crystal & case & theory & remark & result \\
\hline
clean Au(111) & ordered monolayer of the sulfonic acid C4H10O3S (R-SO3H → RSO3* + ½ H2, R = butyl), coverage 4.58 molecules nm⁻², 1 per surface cell & r2SCAN+rVV10 on rev-vdW-DF2 geometries & not checked against measurements; without the herringbone reconstruction & reaction energy per molecule relative to the uncoated surface and gas-phase molecules (negative = favorable) -0.58 eV; bare-surface work function Φ$_0$ 5.25 eV \\
clean Cu(100) & ordered monolayer of the alkyne C8H6 (R-C≡CH → RCC* + ½ H2, R = phenyl), coverage 4.51 molecules nm⁻², 2 per surface cell & BEEF-vdW on rev-vdW-DF2 geometries & not checked against measurements & reaction energy per molecule relative to the uncoated surface and gas-phase molecules (negative = favorable) -0.78 eV; bare-surface work function Φ$_0$ 4.73 eV \\
clean Ag(111) & ordered monolayer of the thiol C11H24OS (R-SH → RS* + ½ H2, R = 11-hydroxyundecyl), coverage 3.97 molecules nm⁻², 2 per surface cell & rev-vdW-DF2 & not checked against measurements; without the metal adatoms that real thiolates bind & reaction energy per molecule relative to the uncoated surface and gas-phase molecules (negative = favorable) -1.63 eV; ΔE$_{rxn}$ per unit area (vs uncoated surface + gas, negative if exothermic) -6.5 eV/nm² \\
bare (10$\bar{1}$0)-oriented AlN surface & ordered monolayer of the carboxylic acid C13H26O2 (R-COOH → RCOO* + H*, R = dodecyl, H* on a surface anion), coverage 2.59 molecules nm⁻², 2 per surface cell & optB88-vdW on rev-vdW-DF2 geometries & not checked against measurements & reaction energy per molecule relative to the uncoated surface and gas-phase molecules (negative = favorable) -5.85 eV \\
bare RuAl(110) & ordered monolayer of the phosphonic acid C6H7O3P (R-PO(OH)2 → RPO3* + H2, R = phenyl), 3.99 molecules per nm², 2 per cell & r2SCAN+rVV10 on rev-vdW-DF2 geometries & not checked against measurements; r2SCAN+rVV10's magnetism here may be an artefact & reaction energy per molecule relative to the uncoated surface and gas-phase molecules (negative = favorable) -2.38 eV; bare-surface work function Φ$_0$ 4.81 eV \\
bare (110)-oriented NiAl surface & ordered monolayer of the thiol C6H6S (R-SH → RS* + ½ H2, R = phenyl), coverage 3.46 molecules nm⁻², 2 per surface cell & BEEF-vdW on rev-vdW-DF2 geometries & not checked against measurements & reaction energy per molecule relative to the uncoated surface and gas-phase molecules (negative = favorable) -1.02 eV; bare-surface work function Φ$_0$ 4.91 eV \\
clean Ni(111) & ordered monolayer of the phosphonic acid C12H24F3O3P (R-PO(OH)2 → RPO3H* + ½ H2, R = 12,12,12-trifluorododecyl), coverage 3.85 molecules nm⁻², 1 per surface cell & r2SCAN+rVV10 on rev-vdW-DF2 geometries & not checked against measurements & reaction energy per molecule relative to the uncoated surface and gas-phase molecules (negative = favorable) -2.80 eV; bare-surface work function Φ$_0$ 5.00 eV \\
bare tetragonal SrTiO3(001), TiO2-ended & ordered monolayer of the sulfonic acid C8H18O3S (R-SO3H → RSO3* + H*, R = octyl, H* on a surface anion), coverage 3.3 molecules nm⁻², 1 per surface cell & r2SCAN+rVV10 on rev-vdW-DF2 geometries & not checked against measurements & reaction energy per molecule relative to the uncoated surface and gas-phase molecules (negative = favorable) -3.60 eV \\